DFT results

PET-MAD-S 1.6 (machine-learned potential) run on NaK₂I₃ [I4/mmm] (remark: without LO-TO splitting) finished: top zone-centre optical mode = 124 cm^-1
LDA run on fluorite-type PtIn₂, -1.2% biaxial strain in the (111) plane (remark: without LO-TO splitting) finished: top zone-centre optical mode = 154 cm^-1
MACE-MPA-0 (machine-learned potential) run on BaCaAg₂Sn₂ [Imm2], -1.5% biaxial strain in the (100) plane (remark: without LO-TO splitting) finished: top zone-centre optical mode = 133 cm^-1
r2SCAN run on L12 Pt3In [Pm-3m], +2.4% uniaxial strain along [001] (remark: without LO-TO splitting) finished: top zone-centre optical mode = 180 cm^-1
r2SCAN run on Al₅P₃Sb₂ [I4̄m2] (remark: without LO-TO splitting) finished: top zone-centre optical mode = 430 cm^-1
HSE06 run on Hf₂Cr₃Mn [R3̄m], +3.6% uniaxial strain along [11-20] (remark: without LO-TO splitting) finished: top zone-centre optical mode = 348 cm^-1
rVV10 run on Pb₃CdSSe₃ [Imm2] (remark: without LO-TO splitting) finished: top zone-centre optical mode = 202 cm^-1
PBEsol run on MgNi₂In [P4/mmm] (remark: without LO-TO splitting) finished: top zone-centre optical mode = 300 cm^-1
MACE-MPA-0 (machine-learned potential) run on Li2BeSnTe4 [I-4] (remark: without LO-TO splitting) finished: top zone-centre optical mode = 445 cm^-1
r2SCAN run on Nb₃B₄ [Immm], -2.4% biaxial strain in the (100) plane (remark: without LO-TO splitting) finished: top zone-centre optical mode = 830 cm^-1
r2SCAN run on SrPt₄O₈ [R3̄m], on the lattice of SrNi4O8 (remark: without LO-TO splitting) finished: top zone-centre optical mode = 607 cm^-1
LDA run on Sn2SiC [P3m1] (remark: without LO-TO splitting) finished: top zone-centre optical mode = 550 cm^-1